Computed values

| formula | symmetry | system | theory | remark | Mg-O bond length (most elongated bond of this type) under a tensile strain of 32.5% [angstrom] | Mg-O bond length (most elongated bond of this type) under a tensile strain of 35% [angstrom] | Mg-O bond length (most elongated bond of this type) under a tensile strain of 37.5% [angstrom] | Mg-O bond length (most elongated bond of this type) under a tensile strain of 40% [angstrom] | Mg-O bond length (most elongated bond of this type) under a tensile strain of 42.5% [angstrom] | Mg-O bond length (most elongated bond of this type) under a tensile strain of 45% [angstrom] |
|---|---|---|---|---|---|---|---|---|---|---|
| magnesium monoxide | Fm-3m, #225 | under uniaxial tension along [111], all other stress components relaxed | r2SCAN | past the first instability in r2SCAN | 2.362 | 2.388 | 2.414 | 2.440 | 2.466 | 2.493 |